When TiCoNiSi6 (space group P3m1) (+2% uniaxial strain along [11-20]) is calculated with LDA, the calculated E_g is 0.00 eV.

We ran rSCAN on Sr2TiMoO6 (space group I4/m) and found that its density of electronic states g(E) within roughly 0.2 eV on either side of the Fermi level is 0.348 states/eV per atom and its degree of spin polarisation around E_F is 50.59 %.